mBJ run on monoclinic Al2AsIn4N4P in Cm, +3% [010] uniaxial strain, lateral dimensions fixed finished: computed band-gap energy = 0.3 eV
PBE0 run on GeF4, sheet finished: computed band-gap energy = 7.3 eV
r²SCAN run on orthorhombic Ag3In3SbSn in Pmm2, +2.4% [010] uniaxial strain, lateral dimensions fixed finished: computed band-gap energy = 0.0 eV
HSE06@PBE run on Rb2LiBiCl6 in P4/mmm, on the lattice of Cs2LiBiCl6 finished: computed band-gap energy = 2.1 eV